| Compound | System | Functional | Remark | Activation energy of the vacancy hop relative to W's own (barrier difference less binding) [eV] |
|---|---|---|---|---|
| Rh on W's site in amorphous WN | mean over sites | PBEsol on r²SCAN geometries | not checked against measurements; a learned potential made the glass; some hops end in hardly any well; some hops differ from the host atom's; only 2 sites gave a value; sites were chosen for an easy hop of the host's atom | -0.55 |